DFT results

DFT-r2SCAN gives Ir7Zn5B3 [Pmma] a density of 15.17 g/cm³, an energy above competing phases of -3 meV/atom, a cohesive energy of 5.37 eV/atom and a states at Fermi level of 0.26 per eV per atom.
DFT-r2SCAN gives Sc3Ga5O12 [Ia-3d] a density of 5.26 g/cm³, an energy above competing phases of 51 meV/atom and a cohesive energy of 5.72 eV/atom.
DFT-r2SCAN predicts that Sr3CuZn2 [Pnma] has a density of 4.10 g/cm³, an energy above competing phases of 20 meV/atom, a cohesive energy of 2.18 eV/atom and a states at Fermi level of 0.57 per eV per atom.
r²SCAN+U predicts that Sr3LaMnCrO8 [Amm2] has a density of 5.79 g/cm³ and an energy above competing phases of -11 meV/atom.
DFT-r2SCAN gives TiNbN2 [P4/mmm] a density of 6.90 g/cm³, an energy above competing phases of 119 meV/atom, a cohesive energy of 6.69 eV/atom and a states at Fermi level of 0.44 per eV per atom.
DFT-r2SCAN predicts that FeGa2Al6 [P-62m] has a density of 4.27 g/cm³, an energy above competing phases of 57 meV/atom, a cohesive energy of 3.59 eV/atom and a states at Fermi level of 0.23 per eV per atom.
r²SCAN+rVV10 predicts that Ca2YAu3 [Cmcm] has a density of 8.70 g/cm³, an energy above competing phases of 8 meV/atom, a cohesive energy of 4.22 eV/atom and a states at Fermi level of 0.48 per eV per atom.
DFT-r2SCAN predicts that Ti3Al3C [Fd-3m] has a density of 3.92 g/cm³, an energy above competing phases of 115 meV/atom, a cohesive energy of 5.17 eV/atom and a states at Fermi level of 0.61 per eV per atom.
DFT-r2SCAN predicts that LiBaP [P63/mmc] has a density of 3.77 g/cm³, an energy above competing phases of -39 meV/atom and a cohesive energy of 3.44 eV/atom.
r²SCAN+rVV10 predicts that Cu2InGaTe4 [I-4] has a density of 6.02 g/cm³, an energy above competing phases of 4 meV/atom and a cohesive energy of 3.32 eV/atom.
r²SCAN+rVV10 predicts that Sr2La2MgTi3O12 [P1] has a density of 5.65 g/cm³, an energy above competing phases of 16 meV/atom and a cohesive energy of 6.72 eV/atom.
DFT-r2SCAN gives YCu2Si2 [I4/mmm] a density of 5.81 g/cm³, an energy above competing phases of -100 meV/atom, a cohesive energy of 4.88 eV/atom and a states at Fermi level of 0.23 per eV per atom.
r²SCAN+rVV10 predicts that LaY2Te4 [Cmcm] has a density of 5.91 g/cm³, an energy above competing phases of 17 meV/atom, a cohesive energy of 4.98 eV/atom and a states at Fermi level of 0.40 per eV per atom.
DFT-r2SCAN gives Pd2AsTe [P21/c] a density of 8.76 g/cm³, an energy above competing phases of 46 meV/atom, a cohesive energy of 3.66 eV/atom and a states at Fermi level of 0.48 per eV per atom.
rev-vdW-DF2 predicts that Cs2P2S6 [Immm] has a density of 2.94 g/cm³ and an energy above competing phases of -51 meV/atom.
DFT-r2SCAN gives B2 ScZn a density of 4.96 g/cm³, an energy above competing phases of -56 meV/atom, a cohesive energy of 3.16 eV/atom and a states at Fermi level of 0.747 per eV per atom.